DFT results

Calculations on a Ga atom (bonded to 4 O; 3.54 Å from the defect) at an O vacancy (charge +2; the missing O was bonded to 1 Ga and 3 Zn; nearest metals Zn at 2.1 Å, Zn at 2.6 Å, Zn at 2.7 Å, Ga at 2.9 Å and In at 3.5 Å) in amorphous InGaZnO₄ (a-InGaZnO₄) with DFT (r2SCAN) (remark: such values missed their lab check; a learned potential made the glass) yield a quadrupole coupling C_Q of ⁷¹Ga of 18.5 MHz and a field-gradient asymmetry η of 0.81.